Computed values

| Formula | Symmetry | System | Functional | Remark | Result |
|---|---|---|---|---|---|
| MgCdIn4O8 | #216 | neutral Vac(O) defect (next to 1 Cd and 3 In), supercell of 28 atoms | r2SCAN | - | calculated largest energy gap near the Fermi level 0.918 eV; calculated HOMO-LUMO energy gap ΔEHL 0.918 eV |
| CuGaW2O8 | C2/c | - | r2SCAN | - | volume per atom 10.8 A^3/atom |
| Si2Ge2H | - | sheet, with Cl for the outermost H | LDA | - | ionization potential (IP) 6.04 eV |
| TiNbO4 | #44 | (100) slab, film 5.9 angstroms in thickness | r2SCAN | doubtful: it includes the strain energy of another functional's geometry | surface energy 0.45 J/m^2 |
| GaSb | #156 | neutral Vac(Ga) defect, 36-atom host supercell, Sb-rich regime | r2SCAN | doubtful: it includes the strain energy of another functional's geometry | formation energy 1.75 eV |
| D022 VNi3 | - | (100) slab, film 3.5 angstroms in thickness | WC | - | work function 4.40 eV |
| Mg3CdZn2O6 | Cm | neutral Mg-on-Zn antisite (site 2 of 2), 36-atom cell, from the pure elements | PBEsol+D3(BJ) | doubtful: it includes the strain energy of another functional's geometry | formation energy -2.42 eV |
| FeOCl | #59 | two-dimensional crystal, 1 ML | rev-vdW-DF2 | not the ground state | mean distance to the closest neighbouring atom 2.049 Å; geometric thickness (center to center of the outermost atoms) 5.158 Å; lattice constant a 3.251 Å; lattice constant b 3.732 Å |